formula  space group  system  theory  remark  result
ordered Hf$_{0.8}$Zr$_{0.2}$C (110)  I4/m  15.5 Å film  HISS  -  calculated band gap 0.00 eV
Ni$_{3}$Co$_{13}$  Amm2  -  vdW-DF2  -  density of electronic states g(E) within roughly 0.4 eV on either side of the Fermi level 1.067 states/eV per atom; degree of spin polarisation around E$_{F}$ -52.91 %; max. atomic spin moment m$_{s}$ 1.593 μB
ScHfN2  R-3m  (11-20) surface, 9.5 Å film  DFT-PBEsol  -  γ$_{surf}$ 3.17 J/m2
Ir$_{2}$MoTa  P4/mmm  neutral V$_\text{Ta}$, 32-atom cell, from the pure elements  DFT-PBEsol  -  formation energy 4.50 eV
AlZn$_{2}$PtY$_{4}$  R$\bar{3}$m  Ga$_\text{Zn}$, 1 in 8  hybrid DFT (HSE06)  -  density of electronic states g(E) within roughly 0.4 eV on either side of the Fermi level 0.422 states/eV per atom
RuNi2Al3  P4/mmm  (101) surface, 11.2 Å film  hybrid DFT (HSE06)  -  density of electronic states g(E) within roughly 0.2 eV on either side of the Fermi level 0.328 states/eV per atom
Ga$_{6}$In$_{2}$As$_{3}$PSb$_{4}$  Fmm2  -  DFT (LDA)  doubtful: it includes the strain energy of another functional's geometry  excess enthalpy over a mechanical mixture of P$\bar{4}$m2 InGa$_{3}$P$_{2}$Sb$_{2}$ and P$\bar{4}$m2 InGa$_{3}$As$_{2}$Sb$_{2}$ 0.044 meV per atom
Bi$_{4}$ScSbTe$_{9}$  Cm  -  HSE06+D3(BJ)  -  calculated band gap 1.17 eV
SrAuZnSi2  I-4m2  -  SevenNet-l3i5 (machine-learned potential)  -  Voigt–Reuss–Hill shear modulus 22.94 GPa; Young's modulus E in the Hill approximation 62.40 GPa; stiffness matrix element C11 106.0 GPa; stiffness matrix element C12 42.62 GPa; stiffness matrix element C13 66.20 GPa; stiffness matrix element C33 117.6 GPa
Mg4IrRh3  R-3m  neutral Ir vacancy, 32-atom cell, from the pure elements  hybrid DFT (HSE06)  doubtful: it includes the strain energy of another functional's geometry  formation energy 0.91 eV
Al$_{3}$AuIr$_{2}$Zr$_{3}$  P$\bar{6}$2m  -  PET-MAD-S 1.6 (machine-learned potential)  -  lowest zone-center optical phonon frequency (negative if imaginary) 93.34 cm-1
monoclinic ordered Sb2S0.5Se0.5Te2  Cm  -  HSE06@PBE  -  calculated band gap 0.69 eV
NiAuSb (110)  F$\bar{4}$3m  8.5 Å film  HISS+SOC  -  work function φ 4.86 eV
In$_{2}$Li$_{2}$STe$_{3}$  C2  -  WC  -  calculated widest band gap in the vicinity of the Fermi level 1.391 eV; calculated occupied-unoccupied gap 1.391 eV
SrCaY4O8  F-43m  -  DFT-PBEsol  -  conduction-band effective mass 0.44 m_e
NiCoZrHf (110)  Amm2  7.6 Å film  DFT (r2SCAN)  -  work function φ 4.03 eV